Calculated properties

formula, space group, method, result
Br12Ca3Cs4Rb, Im-3m, r²SCAN+rVV10, plasma frequency 0.85 eV; rms Fermi velocity 1.07 ×10⁵ m/s; resistivity times mean free path 77.2 ×10⁻¹⁶ Ω m²
K5NaCl6, C2/m, r²SCAN+rVV10, distance to the next valence band 0.00 eV
As2PSn2Sr2, C2/m, r²SCAN+rVV10, absorption of a small sphere in water (400 to 700 nm) 8.8 μm²/μm³; absorption of a small sphere in water (700 to 1350 nm) 4.0 μm²/μm³
V4CrPt5, P4/mmm, r2SCAN, states at Fermi level with spin-orbit coupling 0.61 per eV per atom; cohesive energy with spin-orbit coupling 5.37 eV/atom